Computed values

AlRhSc in Pnma, no. 62 by DFT-r2SCAN → nearest neighbours (Rh–Al) 2.51 Å, nearest neighbours (Sc–Rh) 2.68 Å
NaTcO5P in C2/c, no. 15 by DFT-r2SCAN → nearest neighbours (P–O) 1.54 Å, nearest neighbours (Tc–O) 1.90 Å, nearest neighbours (Na–O) 2.23 Å
Nb3Mn5Co3Al in P3m1 by DFT-r2SCAN → nearest neighbours (Co–Co) 2.34 Å, nearest neighbours (Mn–Co) 2.35 Å, nearest neighbours (Mn–Mn) 2.37 Å, nearest neighbours (Co–Al) 2.71 Å, nearest neighbours (Nb–Nb) 2.74 Å, nearest neighbours (Nb–Co) 2.78 Å
Sr2FeNbO6 in I4/m by r2SCAN+U → nearest neighbours (Nb–O) 1.98 Å, nearest neighbours (Fe–O) 2.02 Å, nearest neighbours (Sr–O) 2.62 Å